Calculated properties

Task: estimate the rev-vdW-DF2 result for *CH3C(CH)C(CH3)CHO + *O → *CH3C(C)C(CH3)CHO + *OH on Ru(10-15) (remark: this method missed its lab check).
Answer: energy barrier measured from the isolated adsorbed reactants 1.17 eV

Task: estimate the optB88-vdW//rev-vdW-DF2 result for the reaction MoF6* + H* → MoF5* + HF* on Mo(321) precovered with 10.8 H per nm² (1.11 nm² cell) (remark: the same calculation in rev-vdW-DF2 missed its lab check on clean surfaces' barriers; an adsorbed state may be short-lived; a ligand has nearly left the adsorbed molecule; the barrier may be too low, as DFT didn't follow the whole path; only an estimate, as no saddle converged).
Answer: energy barrier measured from the isolated adsorbed reactants 1.59 eV